1. BaMnS<sub>3</sub> [C2/c, #15]: hybrid DFT (HSE06) calculated E<sub>g</sub> 0.85 eV
2. SrSnN [P4/nmm, #129]: hybrid DFT (HSE06) calculated E<sub>g</sub> 0.00 eV